Task: estimate the r²SCAN+rVV10 result for Zr3Ta2Ga3 in P63/mcm.
Answer: formation enthalpy -0.55 eV per atom

Task: estimate the r²SCAN+rVV10 result for chalcopyrite ZnSiAs₂ in I4̄2d, #122.
Answer: formation enthalpy -0.27 eV per atom
In the lab, ZnSiAs2 (I-42d) shows a formation enthalpy of -92.9 kJ/mol.

Q: What does r²SCAN+rVV10 give for ZrLa₃O in Pm3̄m, #221?
A: The formation enthalpy is -1.17 eV per atom.

Q: What does r²SCAN+rVV10 give for GaCd₃SbTe₃ in R3m, #160?
A: The formation enthalpy is -0.37 eV per atom.